Calculated properties

MACE-MPA-0 (machine-learned potential) predicts that PtRhV₂ (space group Cmmm) has an average volume per atom of 14.0 Å³ per atom.

PBEsol gives Ti₂ScNaO₆ (space group R3) an average volume per atom of 10.8 Å³ per atom.

r2SCAN-L gives ordered Mg₀.₅Cd₀.₅Se (space group Amm2) an average volume per atom of 28.7 Å³ per atom.

PBEsol gives Zn₂Be₂STe₃ (space group Pmm2) (at 0.5 GPa) an average volume per atom of 22.5 Å³ per atom.

PBEsol gives CoMn₃ (space group I4/mmm) an average volume per atom of 10.2 Å³ per atom.

PBEsol predicts that Ni₃Pd₂Fe₂ (space group C2/m) has an average volume per atom of 12.0 Å³ per atom.

r2SCAN gives Co₄V₃ZrGe₄ (space group Pm) an average volume per atom of 13.3 Å³ per atom.

PET-OMat-S (machine-learned potential) gives FeCaSb₂ (space group P4/nmm) (at 2 GPa) an average volume per atom of 22.8 Å³ per atom.